DFT results

compound  case  theory  atoms-in-molecules (AIM) charge of the reacting Ru atom at the transition state [e]  atoms-in-molecules (AIM) charge of the reacting C atom at the transition state [e]  atoms-in-molecules (AIM) charge of the reacting S atom at the transition state [e]
clean (0001) facet of Ru  reaction C3H4F3S* → C3H4F3* + S* at a full inhibitor layer of CF3C2H4SH (bound by CF3C2H4SH → C3H4SF3* + ½ H2; 5.7 per nm²), supercell area of 1.57 nm²  r²SCAN+rVV10  0.12  -0.14  -0.43